Simulation summary

formula	symmetry	case	theory	volume per atom [A^3/atom]
Mg3NiO4	Cmmm	-	PBEsol	9
tetragonal GeSc2Te4	I-4m2	-	GAM	31
monoclinic ordered Ta0.25Nb0.75CoP	Pm	under 9 GPa	SevenNet-0 (machine-learned potential)	12
La4N2O3	C2/m	+1.6% biaxial strain in the (001) plane	SevenNet-l3i5 (machine-learned potential)	20
monoclinic Ca2GeS4	P21/m	uniaxial strain ε = +1.2% along [001]	PBEsol	22
rhombohedral SiCl3	R-3	(0001) biaxial strain, ε = -2.4%	PET-MAD-S 1.6+D3(BJ) (machine-learned potential)	27
hexagonal In2CN2O2	P63/mmc	-	r2SCAN	13
tetragonal YMn2B2	I4/mmm	-	MACE-MPA-0 (machine-learned potential)	12